When tetragonal NaZnSb (P4/nmm) is calculated with HSEsol, the calculated band gap is 0.00 eV.
When triclinic MgZr(PO4)2·4H2O (P-1) is calculated with r²SCAN+rVV10, the calculated band gap is 5.26 eV.
When tetragonal Ac2ZrO4I2 (I4/mmm) is calculated with r²SCAN+rVV10, the calculated band gap is 2.94 eV.
When cubic ThPdSn (F-43m) is calculated with HSE06, the calculated band gap is 0.53 eV.
When trigonal Y2NF2 (P-3m1) is calculated with r²SCAN+rVV10, the calculated band gap is 0.00 eV.
We ran PBE on hexagonal Ca6ScPt3 (P6_3mc) and found that its calculated band gap is 0.00 eV.
When monoclinic Pd3Se2S4 (C2/c) is calculated with r2SCAN, the calculated band gap is 1.12 eV.
We ran HSE06 on tetragonal CdPdCl4 (P-42c) and found that its calculated band gap is 2.55 eV.
We ran r²SCAN+U on Cs2CrF4 (Cmce) and found that its calculated band gap is 2.53 eV.
When VFe2Co (Fm-3m) is calculated with r2SCAN, the calculated band gap is 0.00 eV.
We ran PBE on monoclinic KI3 (C2/m) and found that its calculated band gap is 0.95 eV.
When Tl2InBr3 (P-3m1) is calculated with DD-RSH-CAM with spin-orbit coupling, the calculated band gap is 1.87 eV.
We ran PBE on hexagonal HoVB4 (P6/mmm) (remark: 4f levels left out) and found that its calculated band gap is 0.00 eV.
When MgTi2O4 spinel (Fd-3m) is calculated with HSE06, the calculated band gap is 1.53 eV.
We ran an optimally tuned hybrid with spin-orbit coupling on Sr2Ti3O8 (C2/m) and found that its calculated band gap is 5.05 eV.
When HfNbGaC (P3m1) is calculated with r2SCAN, the calculated band gap is 0.00 eV.
When trigonal SnP7 (P-3) is calculated with HSE06, the calculated band gap is 2.27 eV.
When monoclinic MoICl6 (C2/m) is calculated with r²SCAN+U+rVV10, the calculated band gap is 0.96 eV.
We ran DD-r²SCANH on triclinic Na5B3O6(C2O4) (P-1) and found that its calculated band gap is 8.63 eV.
We ran r2SCAN on hexagonal ZrCo3BeB (P6/mmm) (NM calculation) and found that its calculated band gap is 0.00 eV.
When tetragonal NaLi2GaP2 (I-42d) is calculated with HSEsol, the calculated band gap is 2.15 eV.
We ran DD-r²SCANH with spin-orbit coupling on BaAu2SnS4 (C2221) and found that its calculated band gap is 1.80 eV.
When rhombohedral Cs2NaH (R-3m) is calculated with HSE06, the calculated band gap is 0.00 eV.
We ran DD-RSH-CAM with spin-orbit coupling on Cs3TlCl6 (R-3c) and found that its calculated band gap is 6.00 eV.
We ran r²SCANh on tetragonal SrGd2Al2O7 (I4/mmm) and found that its calculated band gap is 4.93 eV.
When orthorhombic SnIBr (Pnma) is calculated with an optimally tuned hybrid with spin-orbit coupling, the calculated band gap is 3.25 eV.
We ran HSE06 on cubic Mg2IrH7 (Fm-3m) and found that its calculated band gap is 2.99 eV.
When rhombohedral Ti2NbNi9 (R-3m) is calculated with r2SCAN, the calculated band gap is 0.00 eV.
When LiMnF3 (R3c) is calculated with HSE06, the calculated band gap is 5.65 eV.
We ran r2SCAN on trigonal Rb5Tl2In2I9 (P-3m1) and found that its calculated band gap is 2.94 eV.
We ran r²SCAN+U on tetragonal KFeO2 (I-42d) and found that its calculated band gap is 3.44 eV.
When hexagonal KPbSb (P6_3mc) is calculated with HSE06, the calculated band gap is 0.64 eV.